When Zn on Al's site next to interstitial H in wurtzite AlN (space group P63mc) (charge -1, spin 1/2, about Cs symmetry) is calculated with PBEsol on HSE06 geometries (remark: this charge is never the stable one), the total spin-up minus spin-down population of the Al atoms is 0.11 electrons, the total spin-up minus spin-down population of the H atoms is 0.48 electrons, the total spin-up minus spin-down population of the N atoms is 0.41 electrons and the total spin-up minus spin-down population of the Zn atoms is 0.00 electrons. When a gallium–vacancy defect pair (GaAl–VAl) in corundum (Al$_{2}$O$_{3}$) (-2 charge state, S = 1/2, symmetry close to C1) is calculated with PBEsol on HSE06 geometries, the total spin-up minus spin-down population of the Al atoms is -0.01 electrons, the total spin-up minus spin-down population of the Ga atoms is 0.00 electrons and the total spin-up minus spin-down population of the O atoms is 1.01 electrons.